Computed values

## hafnium disulfide in P-3m1, 1T, tensile strain along [2-1-10] with all other stresses allowed to relax
HSE06 on r2SCAN+rVV10 geometries results
remark: past the first instability in r2SCAN+rVV10; on a coarse k-mesh that may miss the band edges
band gap at r2SCAN+rVV10's highest stress: 0.64 eV

## the reaction cyclo[CH2CH2CHCHCH]* → CpH* + H* on Rh(100)
harmonic transition-state theory on RPBE//rev-vdW-DF2 results
log10 k<sub>f</sub>(200 °C) in s⁻¹: 9.9
log10 k<sub>f</sub>(300 °C) in s⁻¹: 10.4
log10 k<sub>f</sub>(400 °C) in s⁻¹: 10.7
log10(k<sub>rev</sub>/s⁻¹) at 300 °C, per site at unit coverages: 6.5

## gas-phase oxidative addition of HF to RhCl(PF3) to form RhHClF(PF3)
ωB97M-V//ωB97X-D3(BJ) results
remark: this method missed its lab check on activation energies
Δ‡H at 298 K (triplet PES, referenced to separated reactants): 138.9 kJ mol⁻¹

## the first transition state in the aqueous cleavage of the Si-Si bond of Si(OH)3-SiH2CH3 (a cluster model of carbon-doped silicon) by water, 3 further explicit waters, in pure water, associative path; at this point: Si-O forms and 3 H transfers
ωB97M-V/SMD//B3LYP-D4 results
Wiberg bond index (WBI) for the Si-Si bond to the departing group: 0.80
IAO net charge q(Si) of the central atom: 1.55 e
net atomic charge of the leaving Si from IAO population analysis: 0.42 e
Wiberg bond index of the forming Si–O bond: 0.53

## silicon-I, Cl in an interstitial position (Cl<sub>i</sub>), in the q = +1 charge state
HSE06 (partly with r2SCAN force constants) + T-matrix results
remark: not checked against measurements; from a small supercell, whose images affect the defect strongly; rough, as an atom is too loosely held to be harmonic
lowest resonant phonon-scattering frequency, sharp or broad, from the scattering phase shifts: 1.4 THz

## an intermediate of the gas-phase ligand exchange ScCl3 + Ga(CH3)3 → Sc(CH3)Cl2 + Ga(CH3)2Cl, singlet, with both the old and the new bonds
ωB97X-D3(BJ) results
scissile Sc–Cl bond distance: 2.37 Å
Sc-Cl Mayer bond order (bond broken by the reaction): 0.78
scissile Ga–C bond distance: 2.12 Å
Ga-C Mayer bond order (bond broken by the reaction): 0.57
Sc–C distance (bond formed in the reaction): 2.27 Å
Sc-C Mayer bond order (bond formed by the reaction): 0.61

## H_i near the a-HfO<sub>2</sub>/a-Al<sub>2</sub>O<sub>3</sub> interface, 1.0 Å into a-Al<sub>2</sub>O<sub>3</sub> from interface 1, q = +1: 1 O neighbors, q = -1: 1 Al + 1 Hf neighbors, E<sub>F</sub> = E<sub>VBM</sub>(a-HfO<sub>2</sub>), H<sub>2</sub> molecule reference
r2SCAN results
remark: one site in one model; the H stays a proton, with its electrons on the stack's own atoms; not checked against measurements
defect formation energy in charge state 0: 1.93 eV

## oxidation of the Si-Si bond in the SiF<sub>3</sub>-Si(SiH<sub>3</sub>)<sub>2</sub>GeH<sub>3</sub> cluster (a model for SiGe) by the HO<sub>2</sub>⁻ anion in aqueous medium, 3 more waters included explicitly, 1 mol dm⁻³ etchant, oxidation proceeds stepwise
ωB97M-V/SMD//B3LYP-D4 results
remark: this method missed its lab check
gas-phase electronic contribution to ΔG‡ at 25 °C: 17.3 kJ mol⁻¹
implicit solvation term in ΔG‡ (25 °C): 26.4 kJ mol⁻¹
ΔZPE term of the free-energy barrier ΔG‡ at 25 °C: -6.1 kJ mol⁻¹
thermal enthalpy contribution to the Gibbs free energy of activation at 25 °C: 0.1 kJ mol⁻¹
activation entropy term −TΔS‡ at 25 °C: -0.3 kJ mol⁻¹

## C-type yttria, complex of Si at the Y position and Al at the Y position (SiY–AlY), defect charge +1, sites: Y (6 × O at 2.28 Å) and Y (6 × O at 2.25–2.33 Å)
r2SCAN results
remark: such values missed their lab check
initial-state ΔBE(O 1s) vs. defect-free crystal (single atom at r = 3.5 Å from defect center): -0.35 eV
initial-state ΔBE(O 1s) vs. defect-free crystal (single atom at r = 3.6 Å from defect center): 0.13 eV
initial-state ΔBE(O 1s) vs. defect-free crystal (single atom at r = 3.7 Å from defect center): 0.96 eV
initial-state ΔBE(O 1s) vs. defect-free crystal (single atom at r = 3.8 Å from defect center): 0.25 eV

## reaction SiH3Cl* → SiH3* + Cl* on Si-terminated IrSi(011) (axes b < a < c) precovered with 4.4 PF3 per nm², in-plane cell area 1.57 nm²
harmonic transition-state theory on r2SCAN+rVV10//rev-vdW-DF2 results
remark: the same calculation in rev-vdW-DF2 missed its lab check on clean surfaces' barriers; only an estimate, as no saddle converged
log10 k<sub>f</sub>(200 °C) in s⁻¹: 8.3
log10 k<sub>f</sub>(300 °C) in s⁻¹: 8.6
log10 k<sub>f</sub>(400 °C) in s⁻¹: 8.8
log10 of the unblocked reaction probability per gas-surface encounter at 300 °C (no blocking by the layer): -4.0

## rutile SnO2 in P42/mnm, Cr on Sn's site, charge -1, spin 3/2, about D2h symmetry, nucleus: Cr with 6 O at 2.02 to 2.03 Å, part of the defect and with the most spin
HSE06 results
remark: transition-metal guests' couplings missed their lab check; the orbital term is left out, and may be large
A<sub>iso</sub>(⁵³Cr): 31.2 MHz
⁵³Cr dipolar hyperfine coupling A<sub>dip</sub> (A∥ = A<sub>iso</sub> + 2A_dip): 1.06 MHz

## β-Si<sub>3</sub>N<sub>4</sub>(0001) with surface densities of 6.0 nm⁻² for NH<sub>2</sub> and 6.0 nm⁻² for NH, band of the twist of NH2 bonded to Hf and Si (mixed with the rock of NH2 bonded to Hf and Si; the lower in wavenumber of 2 such; one mode per cell) at the reacting site after the step N-H* + N-HfCl3* → (N)2HfCl2* + HCl (earlier: HfCl4 binds at N-H and loses Cl as HCl), in-plane cell area of 1.5 nm²
rev-vdW-DF2 results
remark: such values missed their lab check in r2SCAN+rVV10; the product may have lower forms
harmonic frequency ω: 844 1/cm

## bromellite (beryllium oxide), complex of B at the Be position and B at the Be position (BBe–BBe), charge -2, C1 symmetry, local vibrational mode: the highest of 2, shared by the defect's B and B
r2SCAN results
remark: its lab check passed, but had no case like this
harmonic frequency ω: 1429 1/cm
harmonic wavenumber ω for the doubly ¹⁰B-substituted defect (¹¹B₂ → ¹⁰B₂): 1491 1/cm
harmonic frequency ω with an O atom 1.39 Å away from the defect's B labeled as ¹⁸O instead of ¹⁶O: 1424 1/cm

## bare Ti(0001) surface, ordered monolayer of the amine C12H27N (R-NH2 → RNH2*, R = dodecyl)
rev-vdW-DF2 results
remark: not checked against measurements; r2SCAN+rVV10's magnetism here may be an artefact; a small difference, which magnifies errors; at one density or more, without spin, though the layer may be magnetic
reaction energy per additional molecule as coverage goes from 3.85 to 4.49 nm⁻² (negative if favourable): -1.8 eV
reaction energy per additional molecule as coverage goes from 4.49 to 5.39 nm⁻² (negative if favourable): -1.1 eV

## ordered Mg<sub>0.5</sub>Zn<sub>0.5</sub>Se in P-4m2, Ta at the Zn position (TaZn), ordered alloy
HSE06 results
remark: spin-orbit coupling matters here, and is left out; less sure for a partly filled d or f shell; the host's gap may be too narrow
triple donor level (3+/2+) above E<sub>v</sub>: 0.55 eV
triple donor level (3+/2+) below E<sub>c</sub>: 2.39 eV
double donor level (2+/+) above E<sub>v</sub>: 1.21 eV
double donor level (2+/+) below E<sub>c</sub>: 1.73 eV
donor level (+/0) above E<sub>v</sub>: 2.74 eV
donor level (+/0) below E<sub>c</sub>: 0.20 eV

## h-boron nitride, complex of the N vacancy and Si at the B position (VN–SiB), at the measured lattice, charge -1, spin 1/2, about C2 symmetry, nucleus: N with 3 B at 1.40 to 1.44 Å, 2.76 Å from the atom with the most spin, mean of 2 alike
PBEsol on HSE06 geometries results
a<sub>iso</sub>(¹⁴N): 3.18 MHz
dipolar hyperfine coupling T of ¹⁴N (A∥ = A<sub>iso</sub> + 2T): 1.37 MHz
¹⁴N nuclear quadrupole coupling constant: 0.75 MHz
spin-up minus spin-down electron count in the atom's Voronoi cell: 0.022 electrons

## clean CoSi<sub>2</sub>(111) surface with Si–Co–Si trilayer termination, F atom (bonded to Mo; 3.0 Å above the adsorbate-free surface's top heavy atom) of intact adsorbed MoF6, 0.91 nm⁻² coverage
r2SCAN+rVV10 results
remark: partly dissociated, with a bond stretched by over 18%; at best metastable, as a reacted form is lower
F–Mo bond length: 1.85 Å

## reactant complex of the gas-phase reaction Al(CH3CH(CH3)O)(CH3)2 + SiCl(OSiH3)3 → Al(CH3CH(CH3)O)(CH3)Cl + Si(CH3)(OSiH3)3, singlet; second reactant: a molecular model of a chloride; surface modeled: silica
ωB97X-D3(BJ) results
entropy relative to the separated reactants at 298 K and 1 bar: -238.9 J/(mol K)
r_Al–O (extra reactant–reactant bond): 1.89 Å
Mayer bond order for the additional inter-reactant Al-O bond: 0.55
r_O–Si (extra reactant–reactant bond): 1.92 Å
Mayer bond order for the additional inter-reactant O-Si bond: 0.58
total Hirshfeld charge of the reactant 1 fragment: 0.05 e

## ZB gallium arsenide, complex of Te at the As position and O at the As position (TeAs–OAs), charge +1, spin 1/2, about C1 symmetry, nucleus: As with 4 Ga at 2.42 to 2.46 Å, 2.46 Å from the atom with the most spin
HSE06 results
remark: this charge is never the stable one; the isotropic part lacks core polarization; in a test radical the isotropic part was over 25% off the all-electron value
⁷⁵As principal hyperfine coupling constant of smallest magnitude: 61.1 MHz
intermediate-magnitude principal value of the ⁷⁵As hyperfine tensor: 65.0 MHz
largest-magnitude principal value of the ⁷⁵As hyperfine tensor: 111 MHz

## a-GaZnO (Ga:Zn = 5:1), O atom (bonded to 3 Ga; 3.04 Å from the defect) at interstitial H (charge -1; as H on metal; nearest metals Zn at 1.7 Å, Ga at 1.7 Å, Ga at 2.6 Å, Ga at 2.6 Å and Ga at 3.3 Å)
r2SCAN results
remark: not checked against measurements; a learned potential made the glass; usually not the lowest form at this charge; without the cell's charged background, about 0.2 eV higher per unit of positive charge; with the core hole its sign may differ
O 1s binding energy shift without final-state effects, relative to the O average in the defect-free film: -0.16 eV
initial-state O 1s core-level shift (CLS) from the same atom's binding energy in the pristine structure: -0.11 eV

## bare GaN(10-10), C atom (in C3H7O; bonded to H, O and 2 C) of reacted iPrOH (split into C3H7O (on Ga) and H (on N)), coverage 1.01 per nm²
PBEsol ΔSCF on r2SCAN+rVV10 geometries results
remark: its lab check passed, but had no case like this; other products may be lower
C 1s core-level binding energy (CLBE, from the surface's pre-adsorption vacuum level, aligned to one measured peak): 290.61 eV

## hydrogen at the coincidence-lattice interface of iridium (111) with the (0001) face of β-phase Si<sub>3</sub>N<sub>4</sub>, most stable solute position, Γ = 1/1.60 atoms/nm², 25:3 interface supercell, twisted by 30°, Si<sub>3</sub>N<sub>4</sub> lattice strained 3.2% and 3.2%
r2SCAN results
remark: an idealized interface, with no sites tried inside the Si3N4
H solute Voronoi volume: 13.4 Å³

## pentatitanium trisilicide in P6<sub>3</sub>/mcm, S at a vacancy trap on the Ti sublattice, lowest-energy Ti site, S with 5 Ti neighbours, energy includes V_Ti formation, referenced to gaseous S<sub>2</sub> and elemental Ti
r2SCAN+rVV10 on rescaled r2SCAN geometries results
remark: not checked against measurements; a site further from the vacancy may bind it more
energy of solution ΔE<sub>sol</sub> (ZPE not included): -0.47 eV
ΔE<sub>sol</sub> (with r2SCAN ZPE correction): -0.43 eV

## free-standing rutile (P42/mnm) GeO<sub>2</sub>(101) slab with 6 cation layers, 2×1 supercell, 2 × (NH substituted for O) per 46 Å² cell on each surface
r2SCAN+rVV10 results
remark: not checked against measurements
layer-averaged bond length for cation layer 1 (layer 1 outermost, both faces averaged): 1.802 Å
layer-averaged bond length for cation layer 2 (layer 1 outermost, both faces averaged): 1.881 Å
layer-averaged bond length for cation layer 3 (layer 1 outermost, both faces averaged): 1.888 Å

## monoclinic hafnia in P2<sub>1</sub>/c, complex of the O vacancy and S at the O position (VO–SO), -2 charge state, on the oxygen site with 3 hafnium neighbors between 2.04 and 2.14 Å
r2SCAN results
Bader charge of one Hf atom 1.8 Å from the defect center: 2.16 e
Bader charge of one O atom 2.5 Å from the defect center: -1.31 e
Bader charge of one Hf atom 2.5 Å from the defect center: 2.23 e
Bader charge of one Hf atom 2.6 Å from the defect center (lower value of the 2 types at that distance): 2.23 e
q<sub>Bader</sub>(Hf) for one atom 2.6 Å from the defect center (higher of 2 distinct values at this distance): 2.45 e
Bader charge of one O atom 2.7 Å from the defect center: -1.33 e

## reaction Ru(cod)(CO)3* → Ru(cod)(CO)2* + CO* on Ru(0001) precovered with 7.5 O per nm², 1.59 nm² cell, cod: 1,5-cyclooctadiene
optB88-vdW//rev-vdW-DF2 results
remark: the same calculation in rev-vdW-DF2 missed its lab check on clean surfaces' barriers; a ligand is bound by another atom than usual; the barrier may be far too high, as the path may not begin at the reactant's lowest pose
E<sub>TS</sub> − E<sub>IS</sub>, with the adsorbed reactant as initial state: 0.36 eV

## amorphous In-Ga-Zn oxide (In:Ga:Zn = 2:1:1), In atom (with a share of the trapped electrons; neighbours O at 2.10, 2.10, 2.21, 2.32 and 2.33 Å; nearest metal In at 2.89 Å; 2.29 Å from the defect) at an O vacancy (charge 0; the missing O was bonded to 3 In and 1 Zn; nearest metals In at 1.8 Å, Zn at 2.1 Å, In at 2.3 Å, In at 2.3 Å and Ga at 3.3 Å)
LAK on r2SCAN geometries results
remark: such values missed their lab check, which had only other elements; a learned potential made the glass
quadrupole coupling constant C_Q of ¹¹⁵In: 199 MHz
electric field gradient asymmetry parameter: 0.80

## C_O accompanied by added H near the interface of an a-SiO<sub>2</sub> layer on a-InGaZnO<sub>4</sub> (model #2), 3.4 Å deep in a-InGaZnO<sub>4</sub>, measured from interface 2
r2SCAN results
remark: one site in one model; includes a wider rearrangement of the stack; not checked against measurements
binding energy of H relative to a free H atom (positive if bound), charge state +3 before and after binding: 2.88 eV
binding energy of H relative to a free H atom (positive if bound), charge state +2 before and after binding: 2.50 eV
binding energy of H relative to a free H atom (positive if bound), charge state +1 before and after binding: 3.42 eV
binding energy of H relative to a free H atom (positive if bound), charge state 0 before and after binding: 3.68 eV

## low quartz (silica), complex of Hf at the Si position and As at the Si position (HfSi–AsSi), energetically preferred configuration in each charge state
r2SCAN results
remark: not checked against measurements
relaxation volume for q = +1, E<sub>F</sub> at the VBM: 16.9 Å³
charge-state +1 relaxation volume, Fermi level pinned to the conduction band edge: 31.8 Å³
biaxial strain coefficient of the formation energy ((001) plane, tensile strain positive) in charge state +1, Fermi energy at the valence-band maximum: -60 meV/%
strain derivative of the defect formation energy for uniaxial stress along [100] (tensile strain positive), charge state +1, E<sub>F</sub> at the VBM, minimum over defect orientations: -63 meV/%
upper limit over orientations of the formation energy vs. tensile strain slope, uniaxial stress along [100], charge +1, Fermi energy at the valence band edge: 42 meV/%

## polar orthorhombic (Pca21) Hf0.5Zr0.5O2 with Ga on 3.12% of the cation sites, Sc on 3.12% of the cation sites and compensating vacancies on 1.56% of the O sites, stress-free, one quasi-random Hf15Zr15GaScO63 cell, single domain, axis 1 the long one and 3 along the polarization as counted from fluorite
r2SCAN results
remark: not checked against measurements
piezoelectric stress constant e33: -1.16 C/m2
piezoelectric stress constant e31: -1.69 C/m2
piezoelectric stress constant e32: -1.48 C/m2
piezoelectric stress constant e15: -0.26 C/m2
piezoelectric stress constant e24: 0.72 C/m2

## N out-diffusion at the Al/Ni-terminated NiAl(110) surface, θ_N = 10.0 nm⁻² (7 atoms/cell), least-bound atom, IS: lowest minimum at depth 2.15–4.3 Å, FS: lowest subsurface minimum at depth ≤ 2.15 Å, rest of the adlayer still adsorbed
BEEF-vdW on rescaled rev-vdW-DF2 geometries results
remark: not checked against measurements; the layer reconstructs the surface, and other reconstructions may be lower
effective barrier for the overall process, ZPE not included: 0.09 eV

## reaction Co(acac)2* → Co(acac)* + acac* on Co/Si-terminated CoSi(100) precovered with 3.8 I per nm², 1.56 nm² cell, acac: acetylacetonate
rev-vdW-DF2 results
remark: this method missed its lab check on clean surfaces' barriers; a pose with a barely broken bond is lower; an adsorbed state may be short-lived; the surface itself rearranges; the search may have missed a lower arrangement of the layer; a lower path may have been missed; only an estimate, as no saddle converged
E<sub>TS</sub> − E<sub>IS</sub>, with the adsorbed reactant as initial state: 0.44 eV